{"compound": "In-Ga-Zn oxide (amorphous, 1:3:2 metal atomic ratio)", "system": "O atom (bonded to 2 Ga and 1 Zn; 2.55 Å from the defect) (the higher in coupling of 2 such) at interstitial H (charge -1; as H on metal; nearest metals Ga at 1.8 Å, In at 2.1 Å, Ga at 2.5 Å, Zn at 2.6 Å and Ga at 2.6 Å)", "method": "LAK on r2SCAN geometries", "remark": "such values missed their lab check; a learned potential made the glass; usually not the lowest form at this charge", "¹⁷O NMR quadrupolar coupling parameter C_Q [MHz]": 5.41}